{"compound": "Ag2HgSnSe4", "space_group": "Pmn21", "system": "+3% uniaxial strain along [010]", "method": "vdW-DF2", "theoretical band gap [eV]": 0.00}
{"compound": "ZrSnSe₂S₂", "space_group": "P-4", "method": "GLLB-SC", "mean electron effective mass [electron masses]": 0.64}
{"compound": "Hf₂Nb₃Te₄", "space_group": "Cm", "method": "PBEsol", "volume [Å³ per atom]": 22.1}
{"compound": "InSc₄N₅", "space_group": "R-3m", "method": "PET-OMat-S (machine-learned potential)", "shear modulus (Hill average) [GPa]": 124.4, "Young's modulus (Hill average) [GPa]": 305.3, "elastic constant C11 [GPa]": 376.9, "elastic constant C12 [GPa]": 100.4, "elastic constant C13 [GPa]": 88.32, "elastic constant C33 [GPa]": 371.8}
{"compound": "BaAgCuSb₂", "space_group": "P4/nmm", "method": "HSE06", "formation energy [eV per atom]": -0.60}
{"compound": "PZO", "space_group": "Amm2", "system": "+1.5% [100]/[010] shear strain", "method": "HSE06", "mean distance to the nearest neighbour [Å]": 2.090, "shortest distance from Pb to its first shell of neighbours [Å]": 2.331, "longest distance from Pb to its first shell of neighbours [Å]": 2.654}
{"compound": "WRhNiAg", "space_group": "P4mm", "method": "r²SCAN", "density of states within about 0.2 eV of the Fermi level [states/eV per atom]": 1.193, "mean Fermi velocity [10⁵ m/s]": 2.770}
{"compound": "In₂PbZnCl₆", "space_group": "R-3", "method": "r²SCAN", "remark": "doubtful", "theoretical band gap [eV]": 2.91}